Computed values

| formula | space group | case | functional | remark | result |
|---|---|---|---|---|---|
| trigonal Ta$_{2}$N (tantalum heminitride) | P$\bar{3}$1m | Br bound to the N vacancy, symmetry-distinct N site of lowest energy, 6 Br–Ta and 3 Br–N contacts, vacancy creation included, Br$_{2}$ gas and elemental N as reservoirs | RPBE on rescaled r2SCAN geometries | not checked against measurements | solution energy (without zero-point energy) 8.24 eV; solution energy (with zero-point energy from r2SCAN) 8.28 eV |
| tetragonal MoSi$_{2}$ (moly disilicide) | I4/mmm | interstitial Fe ($\mathrm{Fe_{i}}$) | DFT-r2SCAN | not checked against measurements; may not be converged with the cell's size | solution energy (against bulk Fe) 3.74 eV |
| excess Sn atom in non-crystalline Si$_{4}$O$_{5}$N$_{2}$ | - | charge state +2, E$_{F}$ at midgap, averaged over the lowest-energy site of each cell | PBEsol on r2SCAN geometries | not checked against measurements; a learned potential made the glass | solution energy (against bulk Sn) 2.25 eV; solution energy (against a free Sn atom) -1.32 eV |
| cubic RuAl (ruthenium monoaluminide) | Pm$\bar{3}$m | vanadium substitutional on Al, chemical potentials bounded by the elemental phases or spontaneous vacancy formation, competing compounds not considered | optB86b-vdW on r2SCAN geometries | not checked against measurements | solution energy (Ru-rich, V from bulk V) -1.26 eV; solution energy (Al-rich, V from bulk V) 0.00 eV |
| cubic Mo$_{3}$Si (trimolybdenum silicide) | Pm$\bar{3}$n | vanadium substitutional on Si | RPBE on r2SCAN geometries | not checked against measurements | solution energy (against bulk V and bulk Si) 1.39 eV |
| cubic Al1 Os1 | Pm$\bar{3}$m | In substitutional on Os (InOs) | PBEsol on r2SCAN geometries | not checked against measurements | solution energy (against bulk In and bulk Os) 1.13 eV |
| orthorhombic IrSi (iridium monosilicide) | Pnma | Cd substitutional on Ir (CdIr), chemical potentials bounded by the elemental phases or spontaneous vacancy formation, competing compounds not considered | DFT-r2SCAN | not checked against measurements | solution energy (Ir-rich, Cd from bulk Cd) 1.81 eV; solution energy (Si-rich, Cd from bulk Cd) 0.35 eV |
| hexagonal WC (tungsten monocarbide) | P$\bar{6}$m2 | Os substitutional on C (OsC) | optB86b-vdW on r2SCAN geometries | not checked against measurements | solution energy (against bulk Os and diamond) 8.57 eV |
| cubic TaC (tantalum(IV) carbide) | Fm$\bar{3}$m | Re substitutional on Ta (ReTa), chemical potentials bounded by the elemental phases or spontaneous vacancy formation, competing compounds not considered | optB86b-vdW on r2SCAN geometries | not checked against measurements | solution energy (Ta-rich, Re from bulk Re) 2.07 eV; solution energy (C-rich, Re from bulk Re) 1.47 eV |
| an extra Rh atom in amorphous Sc2O3 | - | charge +2, Fermi level at mid-gap, mean over cells' lowest sites | PBEsol on r2SCAN geometries | not checked against measurements; a learned potential made the glass | solution energy (against bulk Rh) 2.33 eV; solution energy (against a free Rh atom) -4.34 eV |
| hexagonal MoP (molybdenum monophosphide) | P$\bar{6}$m2 | Bi substitutional on P (BiP) | PBEsol on r2SCAN geometries | not checked against measurements | solution energy (against bulk Bi and bulk P) 4.65 eV |
| tetragonal CuAl$_{2}$ (copper dialuminide) | I4/mcm | Sc substitutional on Al (ScAl) | DFT-r2SCAN | not checked against measurements | solution energy (against bulk Sc and bulk Al) -0.84 eV |